First-principles data

formula	symmetry	system	method	result
Cs2ZrGe3O9	P63/m	neutral oxygen vacancy defect (VO)	r2SCAN	change of the net moment by a vacancy 0.00 μB
Sr12CaAu7	R-3	-	r2SCAN	density 5.10 g/cm³; energy above competing phases 57 meV/atom; cohesive energy 2.94 eV/atom; states at Fermi level 0.65 per eV per atom
TaCoSi	Pnma	-	r2SCAN, from the Fermi surface	mean plasma frequency 1.48 eV
maslovite (BiPtTe)	-	-	r2SCAN	net magnetic moment 0.00 μB per atom